According to r2SCAN+rVV10, atomic F adsorbed on α-cristobalite SiO2(101) with 4.9 Si-H per nm² (surface coverage 0.61 /nm²) (remark: not checked against measurements; at best metastable, as a reacted form is lower in r2SCAN+rVV10; a bond of the surface opens) has an adsorption energy (negative if bound) of -0.94 eV and an adsorption energy (against half a free F2 molecule) of -0.08 eV.